Simulation summary

## Cs1 Mg4 P3 in No. 123
LDA results
me*: 0.32 m_0

## Hf1 Pt1 Si1 in No. 189
r²SCAN results
density ρ: 13.85 g cm⁻³
average nearest-neighbor distance: 2.556 Å
a: 6.549 Å
c-axis lattice parameter: 3.890 Å
smallest separation between any platinum atom and another atom: 2.456 Å

## Au1 Fe4 Ti1 in No. 216
MACE-MPA-0 (machine-learned potential) results
cell volume per atom: 13.3 Å³/atom

## Bi1 Li1 Rh1 Y1 in No. 216
SCAN results
remark: doubtful: the gap is so narrow that the bands may be crossed or inverted
calculated band-gap energy: 0.08 eV